{"compound": "CsMgBi", "space_group": "Pnma", "system": "(001)-oriented surface", "method": "r²SCAN+rVV10", "surface energy [J m⁻²]": 0.40}
{"compound": "BiMgO(PO4)", "space_group": "P21/c", "system": "(001)-oriented surface", "method": "r²SCAN", "surface energy [J m⁻²]": 0.77}